With rev-vdW-DF2, we obtain for Mg in place of one Mo atom 2.4 Å below the Si-terminated hexagonal MoSi2(10-11) surface (remark: metastable, as a structure with a displaced host atom lies lower) a height of Mg above the clean surface's top atoms of -2.27 Å, a displacement of Mg from the lattice site of 0.12 Å, a distance from Mg to the nearest Si of 2.62 Å, a distance from Mg to the nearest Mo of 3.10 Å, a Bader charge of Mg of 1.53 e and a largest displacement of a host atom of 0.35 Å.